Simulation summary

gas-phase conversion of W(CH$_3$)$_6$ to W(CH$_3$)$_5$I via protonolysis by HI with release of CH$_4$
functional: CCSD(T)//ωB97X-D3(BJ)
remark: the same calculation in ωB97M-V missed its lab check on transition metals' reaction enthalpies
reaction enthalpy at 298 K: -147.8 kJ/mol

the gas-phase protolysis MoCl5 + HBr → MoBrCl4 + HCl
functional: PW6B95-D3(BJ)//ωB97X-D3(BJ)
remark: the same calculation in ωB97M-V missed its lab check on transition metals' reaction enthalpies
reaction enthalpy at 298 K: -9.3 kJ/mol

reaction MoO$_2$Br$_2$(g) + Si$_2$Cl$_6$(g) → MoO$_2$(SiCl$_3$)Br(g) + SiBrCl$_3$(g)
functional: PBE0-D3(BJ)//ωB97X-D3(BJ)
remark: not checked against measurements; a species has a lower, rearranged form
reaction enthalpy at 298 K: 41.2 kJ/mol

gas-phase ligand-exchange reaction Zr(CH$_3$)$_2$F$_2$ + Al(CH$_3$)$_3$ → Zr(CH$_3$)$_3$F + Al(CH$_3$)$_2$F
functional: CCSD(T)//ωB97X-D3(BJ)
remark: not checked against measurements
reaction enthalpy at 298 K: 30.6 kJ/mol

gas-phase conversion of SiHCl(CH$_3$)$_2$ to SiHCl$_2$CH$_3$ via protonolysis by HCl with release of CH$_4$
functional: r²SCAN-D4//ωB97X-D3(BJ)
reaction enthalpy at 298 K: -97.7 kJ/mol

gas-phase ligand-exchange reaction RhF$_6$ + AlI$_3$ → RhF$_5$I + AlFI$_2$
functional: PW6B95-D3(BJ)//ωB97X-D3(BJ)
remark: not checked against measurements; spin-contaminated; a ground state's spin is unsure
reaction enthalpy at 298 K: -198.7 kJ/mol

gas-phase conversion of Ta(NH$_2$)$_3$F$_2$ to Ta(NH$_2$)$_4$F via protonolysis by NH$_3$ with release of HF
functional: r²SCAN-D4//ωB97X-D3(BJ)
remark: the same calculation in ωB97M-V missed its lab check on transition metals' reaction enthalpies
reaction enthalpy at 298 K: 112.0 kJ/mol

Ta(N(CH$_3$)$_2$)5(g) + CH$_3$OH(g) → Ta(N(CH$_3$)$_2$)4(CH$_3$O)(g) + HN(CH$_3$)$_2$(g)
functional: r²SCAN-D4//ωB97X-D3(BJ)
remark: the same calculation in ωB97M-V missed its lab check on transition metals' reaction enthalpies
reaction enthalpy at 298 K: -63.6 kJ/mol

gas-phase ligand-exchange reaction AlH(CH$_3$)Cl + BH$_3$ → AlH$_2$Cl + BH$_2$CH$_3$
functional: r²SCAN-D4//ωB97X-D3(BJ)
remark: not checked against measurements
reaction enthalpy at 298 K: -7.5 kJ/mol

gas-phase ligand-exchange reaction SiH$_2$I$_2$ + SiCl(CH$_3$)$_3$ → SiH$_2$ClI + SiI(CH$_3$)$_3$
functional: PBE0-D3(BJ)//ωB97X-D3(BJ)
remark: not checked against measurements
reaction enthalpy at 298 K: 2.9 kJ/mol

gas-phase conversion of SnCl$_4$ to SnBrCl$_3$ via protonolysis by HBr with release of HCl
functional: PBE0-D3(BJ)//ωB97X-D3(BJ)
reaction enthalpy at 298 K: -15.6 kJ/mol

gas-phase protolysis Rh(acac)(cod) + CH3CH(CH3)OH → Rh(CH3CH(CH3)O)(cod) + Hacac, Hacac: acetylacetone (enol), acac: acetylacetonate, cod: 1,5-cyclooctadiene
functional: ωB97M-V//ωB97X-D3(BJ)
remark: this method missed its lab check on transition metals' reaction enthalpies
reaction enthalpy at 298 K: 128.7 kJ/mol
Gibbs energy of reaction at 100 °C and 1 bar: 124.4 kJ/mol
Gibbs energy of reaction at 200 °C and 1 bar: 123.5 kJ/mol
Gibbs energy of reaction at 300 °C and 1 bar: 122.6 kJ/mol
Gibbs energy of reaction at 400 °C and 1 bar: 121.7 kJ/mol

gas-phase ligand exchange Cp2MoH2 + SiCl$_4$ → Cp2Mo(H)Cl + SiHCl$_3$
functional: ωB97M-V//ωB97X-D3(BJ)
remark: not checked against measurements
reaction enthalpy at 298 K: 27.6 kJ/mol
Gibbs energy of reaction at 100 °C and 1 bar: 21.4 kJ/mol
Gibbs energy of reaction at 200 °C and 1 bar: 20.0 kJ/mol
Gibbs energy of reaction at 300 °C and 1 bar: 18.7 kJ/mol
Gibbs energy of reaction at 400 °C and 1 bar: 17.4 kJ/mol

gas-phase reaction Hf(MeCp)2(CH3)2 + SiF(OH)(OSiH3)2 → Hf(OSiF(OSiH3)2)(MeCp)2(CH3) + CH4, second reactant: a molecular model of a silanol beside a fluoride; surface modeled: silica
functional: PW6B95-D3(BJ)//ωB97X-D3(BJ)
remark: not checked against measurements
reaction enthalpy at 298 K: -224.6 kJ/mol

gas-phase conversion of Hf(OH)F$_3$ to Hf(OH)$_2$F$_2$ via protonolysis by H$_2$O with release of HF
functional: PW6B95-D3(BJ)//ωB97X-D3(BJ)
remark: the same calculation in ωB97M-V missed its lab check on transition metals' reaction enthalpies
reaction enthalpy at 298 K: 45.0 kJ/mol

gas-phase reaction of ScBr₃ with (CH₃)₂NNH₂ to form Sc(CH₃N(CH₃)NH)Br₂ by proton transfer and HBr elimination
functional: PBE0-D3(BJ)//ωB97X-D3(BJ)
remark: the same calculation in ωB97M-V missed its lab check on transition metals' reaction enthalpies
reaction enthalpy at 298 K: 10.9 kJ/mol

gas-phase silylation Cu(P(CH3)3)(acac) + Si2H6 → Cu(P(CH3)3)(SiH3) + SiH3OC(CH3)(CHC(CH3)(O)), acac: acetylacetonate
functional: PW6B95-D3(BJ)//ωB97X-D3(BJ)
remark: not checked against measurements
reaction enthalpy at 298 K: 38.7 kJ/mol

gas-phase reaction Nb((CH$_3$)$_3$CN)(N(CH$_3$)$_2$)3 + N$_2$H$_4$ → Nb((CH$_3$)$_3$CNH)(N(CH$_3$)$_2$)3(NH$_2$NH)
functional: PW6B95-D3(BJ)//ωB97X-D3(BJ)
remark: not checked against measurements
reaction enthalpy at 298 K: -34.4 kJ/mol

the gas-phase protolysis Rh(hfac)(CO)2 + HI → RhI(CO)2 + Hhfac, Hhfac: hexafluoroacetylacetone (enol), hfac: hexafluoroacetylacetonate
functional: ωB97M-V//ωB97X-D3(BJ)
remark: this method missed its lab check on transition metals' reaction enthalpies
reaction enthalpy at 298 K: 57.8 kJ/mol
Gibbs energy of reaction at 100 °C and 1 bar: 36.7 kJ/mol
Gibbs energy of reaction at 200 °C and 1 bar: 30.8 kJ/mol
Gibbs energy of reaction at 300 °C and 1 bar: 25.1 kJ/mol
Gibbs energy of reaction at 400 °C and 1 bar: 19.4 kJ/mol

gas-phase ligand-exchange reaction Si(CH$_2$CH$_3$)$_3$(CH$_3$) + Zn(C$_2$H$_5$)$_2$ → Si(CH$_2$CH$_3$)$_4$ + Zn(C$_2$H$_5$)(CH$_3$)
functional: ωB97M-V//ωB97X-D3(BJ)
remark: not checked against measurements
reaction enthalpy at 298 K: -11.3 kJ/mol
Gibbs energy of reaction at 100 °C and 1 bar: -7.8 kJ/mol
Gibbs energy of reaction at 200 °C and 1 bar: -6.7 kJ/mol
Gibbs energy of reaction at 300 °C and 1 bar: -5.5 kJ/mol
Gibbs energy of reaction at 400 °C and 1 bar: -4.3 kJ/mol

vapor-phase ligand metathesis of WO₂Cl₂ with SiH(CH₃)₃ giving WH(O)₂Cl and SiCl(CH₃)₃
functional: CCSD(T)//ωB97X-D3(BJ)
remark: not checked against measurements
reaction enthalpy at 298 K: 14.2 kJ/mol

Pt(acac)2 + BCl$_3$ → Pt(acac)Cl + BCl$_2$OC(CH$_3$)(CHC(CH$_3$)(O)) (gas phase), acac: acetylacetonate
functional: r²SCAN-D4//ωB97X-D3(BJ)
remark: not checked against measurements
reaction enthalpy at 298 K: 40.2 kJ/mol

the gas-phase insertion Sn(CH3)4 + SiF2 → Sn(SiF2CH3)(CH3)3
functional: PBE0-D3(BJ)//ωB97X-D3(BJ)
reaction enthalpy at 298 K: -190.3 kJ/mol

ZrF$_4$ + HN(CH$_3$)$_2$ → Zr(N(CH$_3$)$_2$)F$_3$ + HF (protonolysis, gas phase)
functional: r²SCAN-D4//ωB97X-D3(BJ)
remark: the same calculation in ωB97M-V missed its lab check on transition metals' reaction enthalpies
reaction enthalpy at 298 K: 103.1 kJ/mol